Computed values

Calculations on CsKNaSb (P-3m1) with HSE06 yield a calculated band gap of 1.0 eV.

Calculations on BaZn4La (F-43m, no. 216) with HSE06 yield a calculated band gap of 0.0 eV.

Calculations on BaTaP2 (R-3m) with vdW-DF-C09 yield a calculated band gap of 0.0 eV.

Calculations on ScInW2O8 (P-3m1) with HSE12s yield a calculated band gap of 4.8 eV.